{"compound": "reaction H3PO4 + Si(OH)(OSiH3)(NHSiH3)2 → SiH3(NH2) + Si(OH)(OSiH3)(NHSiH3)(OP(O)(OH)2) in water", "system": "1 mol dm⁻³ in pure water, undissociated forms, no explicit solvent", "method": "DLPNO-CCSD(T)/CBS//B3LYP-D4 plus ωB97M-V/SMD solvation", "remark": "checked against only a few measurements", "Gibbs free energy change for the reaction at 25 °C [kJ mol⁻¹]": -32.0}